formula	symmetry	functional	shear modulus [GPa]	Young's modulus [GPa]	Poisson ratio	density [g/cm³]	hydrostatic bulk modulus [GPa]	universal anisotropy index
Ta2CrB6	P6/mmm	r²SCAN	210	502	0.19	10.1	268	0.35
NiInS2	Cc	r²SCAN	18.4	50.7	0.38	4.79	70.2	3.5
Ag2HgSiSe2S2	Fmm2	r²SCAN	15.0	41.3	0.38	5.73	55.0	0.80
AgMgPO4	I-4	r²SCAN	19.3	53.2	0.38	3.75	74.4	0.31
Hf2Co6B	Fm-3m	r²SCAN	99.6	260	0.30	11.4	222	0.30
AgCoRuF6	P-31c	r2SCAN+U	14.7	40.6	0.38	4.93	49.9	0.77
RbAuH	Cmmm	r2SCAN+rVV10	7.5	19.8	0.33	6.66	18.8	5.8
SrMgRuGa2	P4/mmm	r²SCAN	28.2	74.6	0.32	5.13	70.5	13